Calculated properties

Crystal & Symmetry & Case & Theory & Remark & Result & lab value \\
\hline
hexagonal ordered TiP$_{0.5}$Sb$_{0.5}$ & P6$_3$/mmc, #194 & +2% uniaxial strain along [11-20] & LAK & - & DOS within ~0.2 eV of E$_F$ 0.372 states/eV per atom; energy difference ΔE with respect to the unstrained lattice 3.500 meV per atom; uniaxial stress (tension positive) 2.856 GPa & - \\
VGe2 & I4/mmm & - & HSE & - & V/N 14.3 Å3/atom & - \\
NaLiTa2O6 & R3 & R3 order with 46% unlike pairs & HISS & doubtful: it includes the strain energy of another functional's geometry & energy relative to the R3 ordering with 100% unlike pairs 35.67 meV per atom & - \\
monoclinic Ca$_5$MgTe$_5$S & Cm, #8 & +1.5% biaxial strain in the (100) plane, other dimensions held & HSE12 & - & calculated direct gap E$_g$,dir 3.061 eV & - \\
C5H5ClIAs & P21/m, #11 & - & DD-RSH-CAM & - & calculated direct gap E$_g$,dir 4.511 eV & - \\
monoclinic FeO$_2$Cl & C2/m, #12 & - & optPBE-vdW & - & magnetic moment 0.06 μB per atom & - \\
Ag7Ni2 & I4/mmm & started as Immm & GGA-PBEsol & - & magnetic moment 0.10 μB per atom & - \\
tetragonal ordered Sn$_{0.5}$Ge$_{0.5}$P & I$\bar{4}$2d, #122 & - & r2SCAN-L & - & formation energy 0.17 eV/atom & - \\
orthorhombic C$_3$S$_2$ & Cmce, #64 & - & r²SCAN & doubtful & directionally averaged hole effective mass (harmonic mean) 0.877 m_0 & - \\
3C-SiC & F-43m & - & QSGW & - & calculated bandgap energy 2.61 eV & band gap = 2.36 eV (3C, approximate) \\
Hg2Cd5S4Se3 & R3m & - & GGA-PBEsol & - & formation energy -0.47 eV/atom & - \\
SnW3Se5Te3 & P3m1 & - & GGA-PBEsol & doubtful: it includes the strain energy of another functional's geometry & formation energy -0.04 eV/atom & - \\
monoclinic Hf$_3$SSe$_3$Te$_2$ & Cm, #8 & -1.5% uniaxial strain along [010] & rev-vdW-DF2 & - & V/N 26.1 Å3/atom & - \\
La2Y4Li5Cu & I4/mmm & - & r²SCAN & - & formation energy 0.07 eV/atom & - \\
tetragonal Pt$_3$AgGa$_2$ & P4/mmm, #123 & - & GAM & doubtful: it relaxed to a cell whose proportions differ from the given one's by over 8% & DOS within ~0.2 eV of E$_F$ 0.372 states/eV per atom & - \\
rhombohedral Ru$_3$PtAl$_4$ & R$\bar{3}$m, #166 & -0.75% biaxial strain in the (0001) plane & r²SCAN & - & V/N 13.2 Å3/atom & - \\